{"formula": "orthorhombic zirconium disilicide", "sg": "Cmcm, #63", "case": "random distribution of silicon vacancies, 5.9 per 100 lattice sites, or 9% of the Si sites, atoms at rest, averaged over directions", "xc": "LDA + Kubo-Greenwood on PBEsol geometries", "remark": "not checked against measurements", "ρ_res [uOhm cm]": 195, "concentration-normalised residual resistivity of the defects [μΩ cm per % of sites]": 33}
{"formula": "hexagonal vanadium disilicide", "sg": "P6_222, #180", "case": "Si randomly substituted for V, 12.2 per 100 lattice sites, or 37% of the V sites, atoms at rest, averaged over directions", "xc": "PBEsol + Kubo-Greenwood", "remark": "not checked against measurements; the host has few or slow carriers, so it may be off severalfold; the lattice partly rebuilt itself on relaxing; not fully relaxed", "ρ_res [uOhm cm]": 174, "concentration-normalised residual resistivity of the defects [μΩ cm per % of sites]": 14}
{"formula": "orthorhombic titanium disilicide", "sg": "Fddd, #70", "case": "disorder due to antisite defects, long-range order parameter 0.51, where 1 is ordered and 0 random, atoms at rest, averaged over directions", "xc": "LDA + Kubo-Greenwood on PBEsol geometries", "remark": "not checked against measurements; the lattice partly rebuilt itself on relaxing; a cell changed shape, which a film might not allow; not fully relaxed", "ρ_res [uOhm cm]": 165}
{"formula": "Rh", "sg": "Fm-3m", "case": "randomly placed interstitial B atoms, 12.0 per 100 lattice sites, atoms at rest, averaged over directions", "xc": "r2SCAN + Kubo-Greenwood on PBEsol geometries", "remark": "not checked against measurements", "ρ_res [uOhm cm]": 16.0, "concentration-normalised residual resistivity of the defects [μΩ cm per % of sites]": 1.3}
{"formula": "Pt2Si", "sg": "I4/mmm", "case": "randomly placed Si atoms on Pt sites, 6.1 per 100 lattice sites, or 9% of the Pt sites, atoms at rest, averaged over directions", "xc": "PBEsol + Kubo-Greenwood", "remark": "not checked against measurements; over 15% unsure, as the sampled cells differ; spin-orbit coupling, which is left out, would probably raise it; even the perfect host changes shape in PBEsol, so it may not keep this structure; many defects may have changed form on relaxing; a cell changed shape, which a film might not allow", "ρ_res [uOhm cm]": 70.3, "concentration-normalised residual resistivity of the defects [μΩ cm per % of sites]": 12}
{"formula": "cubic aluminum", "sg": "Fm-3m, #225", "case": "randomly distributed B interstitials, 12.0 per 100 lattice sites, atoms at rest, averaged over directions", "xc": "r2SCAN + Kubo-Greenwood on PBEsol geometries", "remark": "not checked against measurements", "ρ_res [uOhm cm]": 29.5, "concentration-normalised residual resistivity of the defects [μΩ cm per % of sites]": 2.5}
{"formula": "orthorhombic platinum silicide", "sg": "Pnma, #62", "case": "Pt randomly substituted for Si, 6.0 per 100 lattice sites, or 12% of the Si sites, atoms at rest, averaged over directions", "xc": "PBEsol + Kubo-Greenwood", "remark": "not checked against measurements; the perfect host distorts too; part may come from the host's own distortion; a cell changed shape, which a film might not allow", "ρ_res [uOhm cm]": 113, "concentration-normalised residual resistivity of the defects [μΩ cm per % of sites]": 19}
{"formula": "RuAl", "sg": "Pm-3m", "case": "randomly placed S atoms on Al sites, 2.8 per 100 lattice sites, or 6% of the Al sites, atoms at rest, averaged over directions", "xc": "LDA + Kubo-Greenwood on PBEsol geometries", "remark": "not checked against measurements", "ρ_res [uOhm cm]": 9.2, "concentration-normalised residual resistivity of the defects [μΩ cm per % of sites]": 3.3}